formula; space group; case; method; remark; result
gas-phase dissociative ionization e⁻ + HfCl3(NHMe) → HfCl3 + NHMe⁺ (rearranged) + 2 e⁻; -; -; ωB97M-V//ωB97X-D3(BJ); not checked against measurements; thermodynamic energy threshold E_thr at 0 K 10.36 eV
gas-phase ligand exchange between NbBr5 and BH3 to form NbHBr4 and BH2Br; -; -; collision-limit rate theory on PBE0-D3(BJ)//ωB97X-D3(BJ); "not checked against measurements; no saddle was found, and the real rate may be far lower"; "log10 k∞ at 100 °C (upper limit, k∞ in cm³ molecule⁻¹ s⁻¹) -9.4; log10 k∞ at 200 °C (upper limit, k∞ in cm³ molecule⁻¹ s⁻¹) -9.3; log10 k∞ at 300 °C (upper limit, k∞ in cm³ molecule⁻¹ s⁻¹) -9.2; log10 k∞ at 400 °C (upper limit, k∞ in cm³ molecule⁻¹ s⁻¹) -9.2"
the gas-phase dissociative electron attachment e⁻ + WCp(CO)2(NO) → WCp(CO)2 + NO⁻; -; -; ωB97M-V//ωB97X-D3(BJ); "not checked against measurements; far from the other functionals; a ground state's spin is unsure"; thermodynamic energy threshold E_thr at 0 K 3.64 eV
clean (110) surface of RuAl; -; "Br atom (in Br3Ti; bonded to Ti, and to Ru of the surface; one of 3 alike) of reacted TiBr4 (split into Br3Ti (on Al and Ru) and Br (on Ru)), coverage 1.00 per nm²"; PBEsol ΔSCF on r2SCAN+rVV10 geometries; "not checked against measurements; other products may be lower"; Br 3d5/2 XPS chemical shift referenced to Br bonded to Ti in the free TiBr4 molecule after addition of the adsorbate-free surface's work function -2.06 eV
3C-SiC; F-43m; Cl on C's site, 3C polytype, charge +2, spin 1/2, about Td symmetry, nucleus: C with 4 Si at 1.88 to 1.89 Å, 3.27 Å from the atom with the most spin, mean of 12 alike; DD-PBE0 on HSE06 geometries; the cell is far too small for this state; "isotropic HFCC for ¹³C 2.84 MHz; axial component b of the carbon-13 hyperfine tensor (A∥ = a + 2b) -0.02 MHz; spin density integrated over the atom's Voronoi cell 0.003 electrons"
CH3CH(CH3)O dissociation into CH3CHCH3 and O on Al3Ti(110); -; -; non-spin-polarized r2SCAN+rVV10//rev-vdW-DF2; "the same calculation in rev-vdW-DF2 missed its lab check; these minima needn't be the lowest"; "forward barrier height from the neighbouring reactant-side minimum to the transition state 0.831 eV; reverse activation barrier from the local minimum immediately after the transition state 0.060 eV"
amorphous Al2O3 with 7.2 OH per nm²; -; N atom (bonded to 2 C and Si, and to Al of the surface) of intact adsorbed SiH(NMe2)3, coverage 0.90 per nm²; r2SCAN ΔSCF on r2SCAN+rVV10 geometries; "its lab check passed, but had no case like this; one small patch, and a learned potential made the glass; the surface is metastable, as it has a lower form"; N 1s binding energy (referenced to the vacuum level of the adsorbate-free surface, calibrated to one measured line) 404.98 eV
gas-phase dissociative electron attachment e⁻ + HfCp2Cl → HfCp2⁻ + Cl; -; -; B2GP-PLYP-D3(BJ)//ωB97X-D3(BJ); not checked against measurements; thermodynamic energy threshold E_thr at 0 K 5.31 eV
Co(0001) with adsorbed CH3N(C)CH2CN(CH)CH3; -; -; RPBE//rev-vdW-DF2; the same calculation in rev-vdW-DF2 missed its lab check; E_form (ref. CH4(g), NH3(g), H2(g)) 10.06 eV
α-cristobalite SiO2(101) with 4.9 NH2 per nm²; -; reaction N-H* + Sn(NMe2)4 → N-Sn(NMe2)3* + HNMe2 (first ligand exchange), 1.63 nm² cell; r2SCAN+rVV10; the surface is metastable, as it has a lower form; bond distance of the new Sn-N bond in the product state 2.03 Å
amorphous Si3N4 surface with 4.3 NH2 nm⁻² and 4.3 NH nm⁻²; -; "tricarbonyl(cycloheptatriene)molybdenum adsorbed on a full inhibitor layer of butanal (bound by butanal → C4H8O*; 0.9 per nm²), 1.16 nm² cell, gas at 10 Pa"; transition-state theory on ωB97M-V//r2SCAN+rVV10; "not checked against measurements; one patch of a glass that a learned potential made; the slab has a lower form; with estimated vibrations"; log10 θeq of the intact molecule at 250 °C, neglecting reactions -5.5
polar orthorhombic (Pca21) Hf0.5Zr0.5O2 with La on 6.25% of the cation sites and Ta on 6.25% of the cation sites; -; (001) film at -2% biaxial strain, one quasi-random Hf14Zr14La2Ta2O64 cell; r2SCAN+rVV10; not checked against measurements; "mean static dielectric constant at fixed strain 23.3; ε⊥ (static, normal to the film plane, fixed strain) 25.2; average ion-clamped dielectric constant ε∞ 4.95; low-frequency dielectric constant along [100], the long axis, at constant strain 20.1; κ along b (static, fixed strain) 24.5; clamped static relative permittivity along the polar axis c 25.2"
YCuSi; P6_3/mmc; r2SCAN structure; r2SCAN; -; "Sharvin conductance per unit area through the (0001) plane 0.239 ×10¹⁵ S/m²; Sharvin conductance per unit area through the (10-10) plane 0.294 ×10¹⁵ S/m²; Sharvin conductance per unit area through the (11-20) plane 0.297 ×10¹⁵ S/m²; Sharvin conductance per unit area through the (10-11) plane 0.286 ×10¹⁵ S/m²"
bare Si(100), with buckled dimers (p(2×2)); -; Al atom (bonded to 3 Cl, and to Si of the surface) of intact adsorbed AlCl3, coverage 0.85 per nm²; HSE06 ΔSCF on r2SCAN+rVV10 geometries; "its lab check passed, but had no case like this; its calibration, in a metal, may not carry over"; Al 2p3/2 binding energy (referenced to the vacuum level of the adsorbate-free surface, calibrated to one measured line) 79.96 eV
sinoite (Si2ON2); -; In_Si defect; r2SCAN with HSE06 band edges; "an unsure finite-size correction; the host's gap may be too narrow; this method missed its lab check"; "transition level (−/3−) above Ev 5.76 eV; transition level (−/3−) below Ec 0.86 eV"
Al(CH3CH(CH2)CH3)I* → AlI* + CH3CH(CH2)CH3* on the Al-terminated Al3Ta(110) surface; -; -; harmonic transition-state theory on rev-vdW-DF2; this method missed its lab check on barriers; "log₁₀ of the forward rate constant kf (s⁻¹) at 200 °C 5.2; log₁₀ of the forward rate constant kf (s⁻¹) at 300 °C 6.5; log₁₀ of the forward rate constant kf (s⁻¹) at 400 °C 7.3"
gas-phase dissociation Zn(OH)(hfac) → Zn(hfac) + OH; -; hfac: hexafluoroacetylacetonato; ωB97M-V//ωB97X-D3(BJ); not checked against measurements; energy required to break the bond at T = 0 K 4.10 eV
Ge; Fd-3m; periodically ordered alloy containing 1 Pb_Ge per 16 Ge lattice sites, neutral Ge15Pb cell of symmetry F-43m, in tension along [111], other stresses relaxed; r2SCAN; -; "strain perpendicular to both the pulling direction and [1-10] at 15% axial extension -1.6 %; strain perpendicular to both the pulling direction and [1-10] at 16.5% axial extension -1.7 %; strain perpendicular to both the pulling direction and [1-10] at 17.5% axial extension -1.9 %; strain perpendicular to both the pulling direction and [1-10] at 18.8% axial extension -2.0 %; strain perpendicular to both the pulling direction and [1-10] at 20% axial extension -2.3 %"
InGaZnO4; P2/m; Mn_Ga defect, Ga and Zn ordered in rows, charge 0, spin 2, about Cs symmetry, nucleus: Mn with 5 O at 1.90 to 1.97 Å, part of the defect and with the most spin; PBEsol on HSE06 geometries; "transition-metal guests' couplings missed their lab check; the orbital term is left out, and may be large"; "⁵⁵Mn isotropic hyperfine coupling constant -114 MHz; ⁵⁵Mn anisotropic hyperfine coupling b (A∥ = a + 2b) -30.3 MHz"
Si (Fd-3m) with As on 1.85% of the Si sites (9.2×10²⁰ cm⁻³); -; periodic array of neutral dopants, at the undoped r2SCAN lattice, no spin-orbit coupling; r2SCAN; "not checked against measurements; the Fermi level is uncertain"; EF − EC 0.259 eV
gaseous Se(OEt)2; -; name: diethoxoselenium; ωB97M-V//ωB97X-D3(BJ); -; "Se 4p character of the added electron's orbital in the geometry-optimised anion 57 %; O 2p character of the added electron's orbital in the geometry-optimised anion 35 %; √⟨r²⟩ of the excess-electron orbital at the anion's equilibrium structure 1.9 Å"
reactant complex for MoCl5 + Si(NH2)(OSiH3)3 → Mo(NHSi(OSiH3)3)Cl4 + HCl in the gas phase; -; "doublet; second reactant: a molecular model of an amino group on oxide; surface modeled: silicon oxynitride"; ωB97X-D3(BJ); -; "molybdenum–chlorine distance for the bond that the reaction cleaves 2.26 Å; bond order (Mayer) of the Mo–Cl bond broken on going from reactants to products 1.15; hydrogen–nitrogen distance for the bond that the reaction cleaves 1.02 Å; bond order (Mayer) of the H–N bond broken on going from reactants to products 0.91; Mo-N bond distance (bond that forms during the reaction) 2.27 Å; Mayer bond order of the new Mo–N bond made by the reaction 0.48"
VSi2; P6_222; freestanding (0001) thin film (t = 0.84 nm), 4 atomic layers, 300 K, current along [11-20]; RPBE on rescaled r2SCAN geometries; not checked against measurements; "ballistic-limit G/W 3.70 G₀/nm; area-specific ballistic conductance G_bal/A 0.336 ×10¹⁵ S/m²; ratio of ballistic conductance per cross-sectional area to that of the bulk 0.806; conductivity normalised by its bulk value at the same constant τ 0.977; relative contribution of the majority spin channel to the total ballistic conductance 37 %"
amorphous phase of In-Ga-Zn-O with 5:1:3 cation stoichiometry; -; O atom (bonded to 3 In and 1 Zn at 1.93 to 2.28 Å) (the higher in coupling of 2 such), defect-free, quenched sample 1; LAK on r2SCAN geometries; "such values missed their lab check; a learned potential made the glass"; ¹⁷O C_Q 1.86 MHz
CN adsorbed on bare Cu(111); -; coverage 1.14 per nm², intact; r2SCAN+rVV10; -; "net Bader charge of the adsorbate -0.64 e; work function shift upon adsorption 0.68 eV; adsorbate magnetic moment, Hirshfeld spin analysis, magnitude 0.00 Bohr magnetons"
gaseous PtCl2(CO); -; name: carbonyldichloroplatinum; ωB97M-V without VV10//ωB97X-D3(BJ); not checked against measurements; average static electronic dipole polarizability 12.0 Å^3
gas-phase dissociation NHMe → CH2=NH + H; -; parent molecule: methylaminyl radical; ωB97M-V//ωB97X-D3(BJ); not checked against measurements; energy required to break the bond at T = 0 K 1.32 eV
a-InGaO (In:Ga = 1:1); -; "In atom (bonded to 6 O; 2.70 Å from the defect) at interstitial H (charge +1; as a hydroxyl; nearest metals In at 2.7 Å, In at 2.7 Å, In at 2.9 Å, Ga at 2.9 Å and In at 3.0 Å)"; r2SCAN; "not checked against measurements; a learned potential made the glass; without the cell's charged background, about 0.2 eV higher per unit of positive charge; with the core hole its sign may differ"; "ΔEB(In 1s, initial state) with respect to the pristine-film In average -0.25 eV; change in the atom's initial-state In 1s binding energy on introducing the defect -0.02 eV"
polar Pca2₁ phase of HfO2 with 12.5 cat.% La and 6.25 cat.% Mo; -; stress-free, one quasi-random Hf26La4Mo2O64 cell, lowest unconstrained path found for polarization reversal in 32 formula units; HSE06 on r2SCAN+rVV10 geometries; -; calculated electronic band gap (at the transition state) 3.3 eV
Ru(0001) with 1.0 Cl per nm² on its terrace; -; etch step *RuO3 + *Cl → RuO3Cl(g) (the Ru is an adatom, and takes Cl from the terrace), 1.01 nm² cell; RPBE//r2SCAN+rVV10; "not checked against measurements; a higher saddle may lie on the way; a lower path may exist; the open-shell product is less sure"; max_(i<j) (Ej − Ei) along the reaction path, including desorption 4.31 eV
RuO2 + I channel of gas-phase RuO2I dissociation; -; -; B2GP-PLYP-D3(BJ)//ωB97X-D3(BJ); not checked against measurements; energy required to break the bond at T = 0 K 2.52 eV
Mn-doped m-ZrO2 (P21/c), 9.38 cat% Mn, with 4.69% compensating O vacancies; -; stress-free, one quasi-random Zr29Mn3O61 cell; r2SCAN+rVV10; -; "effective coordination number of manganese 5.3; mean bond distance of Mn to its bonded neighbours 2.140 Å; effective coordination number of zirconium 6.5; mean bond distance of Zr to its bonded neighbours 2.132 Å; effective coordination number of oxygen 3.4; mean bond distance of O to its bonded neighbours 2.134 Å"